Calculated properties

Calculations on a (11-20) slab of lanthanum lutetium scandium oxide La2LuScO6 in P-6m2, hexagonal (d_slab = 3.8 Å) with DFT (PBEsol) yield an ionization potential of 5.03 eV.